Simulation summary

When a sheet of monoclinic HfPtSSe3 (No. 6) (layer count 1) is calculated with PBE+D3(BJ), the formation energy per atom is -0.72 eV/atom.